DFT results

crystal; symmetry; method; heat of formation [eV atom⁻¹]
VMoSi₂Ge₂; No. 8; hybrid DFT (HSE06); -0.30
TiV2Cu; F-43m; SevenNet-0 (machine-learned potential); 0.05
BaNa₂Mg; No. 225; hybrid DFT (HSE06); 0.06
Rh₂CuIn₃; No. 65; r2SCAN+rVV10; -0.33
CoNiSn₄; No. 123; SevenNet-0 (machine-learned potential); -0.15
Au5Ag; P4/mmm; DFT-PBEsol; -0.02
Fe3Zn; P-6m2; MACE-MPA-0 (machine-learned potential); 0.10
CdYAl₄; No. 71; SG4; -0.20